Computed values

Calculations on substitutional Te on the Nb site in tetragonal YNbO4 (with 25% tellurium) with N12 (remark: doubtful: the cells may differ in a second way, such as a distortion that only some of them made, so their differences needn't come from the stated change) yield a largest spin moment on one atom of 0.184 μB. Calculations on Zr6BiSb2O6 [Fmmm, no. 69] with PBEsol (remark: doubtful: it relaxed to a cell whose proportions differ from the given one's by over 8%) yield a volume of 15.5 Å³/atom. Calculations on substitutional Ba on the Ca site in Ca2AgGa6Sn [C222, no. 21] (1 out of 6) with PBEsol yield a density of states within about 0.4 eV of the Fermi level of 0.262 states/eV per atom. Calculations on Mg4NiCu2 [R-3m, no. 166] with SevenNet-l3i5 (machine-learned potential) yield a formation energy of -0.06 eV/atom. With r2SCAN, we obtain for substitutional Pb on the Ga site (next to 2 Ga, 3 Hf and 4 Zr) in ordered Hf0.5Zr0.5Ga [Cc, no. 9] (1 out of 16) a density of states within about 0.4 eV of the Fermi level of 0.510 states/eV per atom. With PBEsol, we obtain for the neutral Sr vacancy (site 4 of 4) in Sr3Mg2 [P4/mmm, no. 123] (supercell of 40 atoms) a density of states within about 0.4 eV of the Fermi level of 1.014 states/eV per atom. Calculations on a Rb2AsOF5(100) slab [I4mm, no. 107] (8.9 Å thick) with HSE06 yield a mean distance to the nearest neighbour of 2.024 Å, a distance between the film's outermost nuclei of 8.313 Å and a shortest distance between two atoms of 1.653 Å. Calculations on an atomically thin sheet of AsP5 [Cm, no. 8] (2-layer slab) with LDA yield a hole mass (harmonic mean over directions) of 0.272 m_e. Calculations on substitutional Sb on the Mg site in zinc-blende MgSe [F-43m, no. 216] (1 out of 27) with optB88-vdW (remark: doubtful: it includes the strain energy of another functional's geometry) yield a substitution energy of 4.46 eV. With vdW-DF-C09, we obtain for substitutional I on the Se site (site 1 of 3) in MgZr4Se8 [C2/m, no. 12] (1 out of 16) a density of states within about 0.4 eV of the Fermi level of 0.412 states/eV per atom. Calculations on Zn7Se5Te2 [R3m, no. 160] with r2SCAN yield a lattice constant a of 4.101 Å and a lattice constant c of 70.25 Å. Calculations on the neutral Te vacancy in ordered Mg0.5Hg0.5Te [P-4m2, no. 115] (32-site supercell, all Δμ = 0 relative to the elemental phases) with AM05 (remark: doubtful: it includes the strain energy of another functional's geometry) yield a formation energy of 2.19 eV.